Calculated properties

Calculations on a nanosheet of Sb2S3 (Pnma, no. 62) (layer count 1) with PBE+D3(BJ) yield an electron affinity χ of 4.20 eV.

Calculations on a sheet of Ga2TeSe (R3m) (4 layers) with vdW-DF2 (remark: doubtful) yield an electron affinity χ of 3.86 eV.